Y2CoPtSi4 [Amm2]
functional: r2SCAN meta-GGA
field gradient Vzz (Co): 1.09 ×10²¹ V/m²
field gradient's asymmetry (Co): 0.86
quadrupole coupling size (Co): 11.1 MHz
highest NQR line (Co): 2.19 MHz

FeCuSb2 [P-3m1]
functional: r2SCAN meta-GGA
field gradient Vzz (Sb): 10.5 ×10²¹ V/m²
field gradient's asymmetry (Sb): 0.26
quadrupole coupling size (Sb): 138 MHz
highest NQR line (Sb): 40.9 MHz

LaSb2O6 [P-31m]
functional: r2SCAN meta-GGA
field gradient Vzz (La): -5.04 ×10²¹ V/m²
field gradient's asymmetry (La): 0.00
quadrupole coupling size (La): 25.1 MHz
highest NQR line (La): 5.38 MHz
field gradient Vzz (Sb): 4.56 ×10²¹ V/m²
field gradient's asymmetry (Sb): 0.00

NbTeI3 [P2/c]
functional: r²SCAN+rVV10
field gradient Vzz (Nb): -11.6 ×10²¹ V/m²
field gradient's asymmetry (Nb): 0.25
quadrupole coupling size (Nb): 90.1 MHz
highest NQR line (Nb): 14.9 MHz
field gradient Vzz (Te): 47.1 ×10²¹ V/m²
field gradient's asymmetry (Te): 0.30

Rb3BiPu3Se8 [C2/m]
functional: r²SCAN+rVV10
field gradient Vzz (Bi): -10.2 ×10²¹ V/m²
field gradient's asymmetry (Bi): 0.29
quadrupole coupling size (Bi): 104 MHz
highest NQR line (Bi): 17.2 MHz

Mg5GeBr12 [C2/m]
functional: r²SCAN+rVV10
field gradient Vzz (Ge): 0.54 ×10²¹ V/m²
field gradient's asymmetry (Ge): 0.00
quadrupole coupling size (Ge): 2.54 MHz
highest NQR line (Ge): 0.424 MHz

Ti2WRh9 [P4/mmm]
functional: r2SCAN meta-GGA
field gradient Vzz (Ti): 0.29 ×10²¹ V/m²
field gradient's asymmetry (Ti): 0.00
quadrupole coupling size (Ti): 1.74 MHz
highest NQR line (Ti): 0.373 MHz
field gradient Vzz (W): -1.82 ×10²¹ V/m²
field gradient's asymmetry (W): 0.00

NaBiHgF6 [P3]
functional: r2SCAN meta-GGA
field gradient Vzz (Na): 1.34 ×10²¹ V/m²
field gradient's asymmetry (Na): 0.00
quadrupole coupling size (Na): 3.37 MHz
highest NQR line (Na): 1.68 MHz
field gradient Vzz (Bi): 3.43 ×10²¹ V/m²
field gradient's asymmetry (Bi): 0.00